HSEsol predicts that LaMnCoGe2 (I-4m2) (remark: doubtful) has an enthalpy of mixing ΔH_mix from the I4/mmm end members LaMn₂Ge₂ and LaCo₂Ge₂ of -59.79 meV per atom.